Computed values

With PW91, we obtain for TiSiC2 [P3m1] (remark: doubtful) a hole effective mass mh* harmonically averaged over directions of 0.814 m0.
Calculations on NaAlNb2O6 [P4/mmm] (at 10 GPa) with SevenNet-0 (machine-learned potential) yield a mean atomic volume of 12.4 Å3/atom.
With PBEsol, we obtain for AlGa2N3 [Cmc21] (+3.6% uniaxial deformation along [010], cell otherwise fixed) a mean NN distance of 1.929 angstrom, a shortest N nearest-neighbour distance of 1.909 angstrom and a longest N–X distance (X = first-shell neighbor) of 1.982 angstrom.
Calculations on PbSrZr2O6 [Amm2] (constrained to the BaSrZr2O6 lattice) with PBE (remark: doubtful) yield a CBM effective mass of 0.91 m0.
With MACE-MPA-0 (machine-learned potential), we obtain for GaAlSe3 [Cm] a lowest q = 0 optical phonon frequency ν_opt (minus sign if imaginary) of 49.00 cm^-1.
Calculations on PTaO4 [Cmmm] with MACE-MPA-0+D3(BJ) (machine-learned potential) yield a lowest q = 0 optical phonon frequency ν_opt (minus sign if imaginary) of -177.3 cm^-1.
When TiN (cubic, Fm-3m) is measured, the formation enthalpy is -338.1 kJ/mol, or -1.752 eV/atom (298 K). With SCAN, we obtain for TiN [P63/mmc] (remark: doubtful: it includes the strain energy of another functional's geometry) a formation enthalpy of -1.87 eV per atom.
With r²SCAN, we obtain for Mn2HfO4 [P4122] a calculated band gap on the k-point mesh, which may exceed the true gap (0 if below 0.1 eV) of 1.96 eV.